Si: silicon with 1 Cu and 1 Li added, in charge state +1, structure 2d4bb4; r²SCAN; relative energy (starting structure = 0): -1.24 eV